## gas-phase reaction V(NEtMe)4 → V(NEtMe)3 + NEtMe
a collision-limit estimate on ωB97M-V//PBE0-D3(BJ) results
remark: not checked against measurements
log10 of the upper-bound first-order rate constant (s⁻¹) in the high-pressure limit at 200 °C: -9.1
log10 of the upper-bound first-order rate constant (s⁻¹) in the high-pressure limit at 300 °C: -3.9
log10 of the upper-bound first-order rate constant (s⁻¹) in the high-pressure limit at 400 °C: -0.3